Calculated properties

Crystal; Space group; Case; Method; Remark; net magnetic moment μ [μB/atom]
Co6BSn2; P-62m; -; vdW-DF-cx; -; 0.62
NbRuCo4; F-43m; -; PBEsol; -; 0.96
OsCl4; Cmmm; -; PBE0; -; 0.00
YRu2Hg3; P6/mmm; -; HSE06; -; 0.48
FePt6Cd; P4/mmm; -; r2SCAN+SOC; -; 0.56
MgMnSi; P4/nmm; -1.2% uniaxial strain along [001]; rVV10; -; 0.55
AgNiI4; C2; -; SOGGA11; -; 0.00
Co8Sn; I4/mmm; spins ferromagnetic; LDA; -; 1.20
KUCuS3; Cmcm; -; BEEF-vdW; -; 0.33
TiRu6Ge6; P6/mmm; on the lattice of TiCo6Ge6; PBEsol; -; 0.07
Y2ScFe9; R-3m; -; v2-sregTM; -; 1.55
Co5Ge; P-3m1; -; SCAN+rVV10; -; 1.44
H4CrO2Cl2; C2/m; spins up-up-down; WC; -; 0.15
MnBeSe2; P-4m2; spins up-up-down; PBEsol; -; 0.42
Ag2Sb2MnSe6; C2/c; -; PBEsol; -; 0.28
rock-salt VN; Fm-3m; on the lattice of TiN; PBEsol+SOC; -; 0.00
AgFeClBr3; P1; -; N12; -; 0.00
Co2Pt3; C2/m; on the lattice of Co2Ni3; AM05; -; 0.55
Fe3Co4Pt3; P3m1; -; PBEsol; -; 1.58
CmS2; P21/m; +1.6% uniaxial strain along [001]; PBEsol+D4; -; 0.00
Mn2N; Pnnm; +2% biaxial strain in the (001) plane; MS0; -; 1.63
Ru5CoNi2; I4/mmm; at 8 GPa; optB88-vdW; -; 0.20
Co3Pd; Pmmn; on the lattice of Co3Ni; PBEsol; -; 1.32
ordered Ta0.75Nb0.25Co2Ga; Pm-3m; spins alternating (001) planes; r2SCAN; -; 0.00
Ta2Mn3Al; Cmmm; -1.2% biaxial strain in the (001) plane; PBEsol; -; 0.29
MnPd4; P-1; -0.5% uniaxial strain along [010]; r2SCAN; -; 0.00
V2GaS4; I41/amd; +2% uniaxial strain along [110]; HSE06; -; 0.00
Ce2CN2O2; P-3m1; on the lattice of Sm2CN2O2; PBEsol; -; 0.29
MnFe2Al4; R-3m; at 5 GPa; TASK; -; 0.00
IrCo3; Imm2; -; r2SCAN; -; 1.42
YNiO2; P4/mmm; on the lattice of LaNiO2; HISS; doubtful; 0.25
RaMoF6; R-3m; -1% biaxial strain in the (11-20) plane; r2SCANh; -; 0.25